Computed values

orthorhombic strontium copper nickel phosphide SrCuNiP$_2$ (space group F222), F222 order
functional: DFT-PBEsol
heat of formation: -0.74 eV/atom